Task: estimate the r2SCAN+SOC result for the (100) surface of Mo2Pt5Rh2 (C2/m) (slab thickness = 12.4 Å) (remark: doubtful: it includes the strain energy of another functional's geometry).
Answer: specific surface energy 2.3 J/m²

Q: What does GGA-PBEsol give for the (100) surface of AsAuTe (C2/m) (slab thickness = 11.8 Å)?
A: The specific surface energy is 0.3 J/m².

Q: What does DFT-LDA give for the (11-20) surface of AlGa2Ni3 (P-3m1) (slab thickness = 8.1 Å) (remark: doubtful: it includes the strain energy of another functional's geometry)?
A: The specific surface energy is 1.6 J/m².

Q: What does PET-OMat-S (machine-learned potential) give for the (11-20) surface of CScSeY (P63mc) (slab thickness = 9.0 Å)?
A: The specific surface energy is 1.3 J/m².

Task: estimate the HSE06 hybrid DFT result for the (110) surface of Mo13W2 (P-1) (slab thickness = 8.4 Å) (remark: doubtful: it includes the strain energy of another functional's geometry).
Answer: specific surface energy 3.7 J/m²

Q: What does GGA-PBEsol give for the (100) surface of Mo2V7W2 (C2/m) (slab thickness = 10.8 Å)?
A: The specific surface energy is 3.4 J/m².

Q: What does PET-OMAD-S (machine-learned potential) give for the (110) surface of Ba3LaMg4 (P4/mmm) (slab thickness = 11.7 Å)?
A: The specific surface energy is 0.4 J/m².

Task: estimate the PET-OMat-S (machine-learned potential) result for the (110) surface of In4PtSr (Cmcm) (slab thickness = 8.8 Å).
Answer: specific surface energy 0.6 J/m²

Task: estimate the GGA-PBEsol result for the (10-10) surface of thallium cobalt trichloride (P63/mmc) (slab thickness = 11.7 Å).
Answer: specific surface energy 0.1 J/m²

Task: estimate the r2SCAN meta-GGA result for the (111) surface of H6Mg2Ru (Fm-3m) (slab thickness = 3.8 Å).
Answer: specific surface energy 0.5 J/m²

Task: estimate the WC result for the (110) surface of AuLa2Rh2 (Cmmm) (slab thickness = 11.4 Å) (remark: doubtful: it includes the strain energy of another functional's geometry).
Answer: specific surface energy 1.2 J/m²

Task: estimate the HSE06 hybrid DFT result for the (010) surface of Au2Rb2SeTe (Amm2) (slab thickness = 7.0 Å) (remark: doubtful: the cells may differ in a second way, such as a distortion that only some of them made, so their differences needn't come from the stated change).
Answer: specific surface energy 0.1 J/m²

Task: estimate the HISS result for the (0001) surface of trigonal bismuth trifluoride (slab thickness = 10.7 Å) (remark: doubtful: it includes the strain energy of another functional's geometry).
Answer: specific surface energy 0.3 J/m²

Q: What does r2SCAN+SOC give for the (110) surface of ordered Ta0.6Nb0.4W (P2/m) (slab thickness = 4.7 Å) (remark: doubtful: it includes the strain energy of another functional's geometry)?
A: The specific surface energy is 3.3 J/m².

Q: What does MACE-MPA-0+D3(BJ) (machine-learned potential) give for the (11-20) surface of S3SnSr (R-3) (slab thickness = 13.6 Å)?
A: The specific surface energy is 0.5 J/m².

Task: estimate the PET-MAD-S 1.6 (machine-learned potential) result for the (11-20) surface of Cu4Ga2ScZr (P-6m2) (slab thickness = 4.2 Å).
Answer: specific surface energy 1.6 J/m²